According to DFT-r2SCAN, an O-substituted N dangling bond with two Si back-bonds near the Si3N4/polar GaN interfaces (depth 2.5 Å in a-Si3N4 from interface 2 with the N face (000-1) of GaN) (remark: one site in one model; one charge is only metastable; the glass itself may hold the carrier; the same calculation in HSE06 missed its lab check) has an E(-1/-2) − E_V, with E_V of GaN of 3.08 eV.
At the DFT-r2SCAN level, O_i near the SiO2/GaN interface, both polar faces of GaN (0.8 Å into the amorphous SiO2 from interface 1, the Ga face, (0001), of GaN against SiO2, bonded to 2 Ga + 1 Si at charge +1, bonded to 1 Ga + 1 Si at charge -2) (remark: one site in one model; one charge is only metastable; the defect moves or rebonds away from this site; the same calculation in HSE06 missed its lab check) shows an E(+1/0) − E_V, with E_V of GaN of -0.07 eV.
At the HISS level, a Ga-site vacancy close to the HfO2/GaN(0001) interface (GaN (0001) Ga-face against HfO2, interface 1, 6.1 Å into GaN, site bonded to 4 N) (remark: one site in one model; not converged with the cell's size; the same calculation in HSE06 missed its lab check) shows an E(-1/-3) − E_V, with E_V of GaN of 2.20 eV.
According to DFT-HSE06, O vacancy close to the GaN(0001)/Al2SiO5 interface (GaN(000-1)/a-Al2SiO5, N face, interface 2, 4.8 Å into a-Al2SiO5, site coordinated by 3 Al) (remark: one site in one model; one charge is only metastable; the glass itself may hold the carrier; includes a wider rearrangement of the stack; not converged with the cell's size; a lower structure may be missing; this method missed its lab check) has an E(+2/0) − E_V, with E_V of GaN of 4.06 eV, a thermodynamic transition level (+2/0), energy below the conduction band edge of GaN of -0.85 eV, a thermodynamic transition level ε(+2/0) relative to the valence band maximum of amorphous Al2SiO5 of 4.93 eV and an E_C − E_t (+2/0, a-Al2SiO5) of 0.78 eV.
According to DFT-HSE06, a V_N–2H complex near the Al2O3/GaN(0001) interface (6.2 Å deep in GaN, interface 2, N-face (000-1) GaN/Al2O3) (remark: one site in one model; a metastable level; this method missed its lab check) has an E(+2/+1) − E_V, with E_V of GaN of 0.00 eV and an E(0/-1) − E_V, with E_V of GaN of 3.04 eV.
At the TASK level, an N vacancy with added 2 H near the interface of pseudomorphic Al0.25Ga0.75N on GaN(0001) (1.0 Å into the Al0.25Ga0.75N from interface 1, the Ga face, (0001), of GaN against Al0.25Ga0.75N) (remark: one site in one model; the same calculation in HSE06 missed its lab check) shows an E(+3/+1) − E_V, with E_V of GaN of 0.47 eV and an E(+1/-1) − E_V, with E_V of GaN of 2.95 eV.